First-principles data

clean anatase TiO<sub>2</sub>(101), surface Ti atom (bonded to 5 O, and to Cl of the adsorbate; 0.8 Å below the adsorbate-free surface's top heavy atom; one of 3 alike) beside intact adsorbed TiCl4, adsorbed at a surface density of 0.86 × 10¹⁴ per cm² / r2SCAN ΔSCF on r2SCAN+rVV10 geometries (remark: its lab check passed, but had no case like this; less sure for a transition metal in a compound) / initial-state part of the Ti 2p3/2 shift (relative to the substrate's own line) 0.02 eV